r²SCAN gives the Zr2CO(10-10) surface in P6_3/mmc, #194 a surface energy of 1.89 J/m². r²SCAN predicts that the V5W3Re10Al2(114) surface in I4/mmm, #139 has a surface energy of 3.72 J/m². r²SCAN+rVV10 gives the (110) surface of Cu3SbSe3 in Pnma (remark: perhaps lowered by a distortion) a surface energy of 0.43 J/m². r²SCAN predicts that the TiFeGe2(001) surface in Pbam, #55 has a surface energy of 1.27 J/m².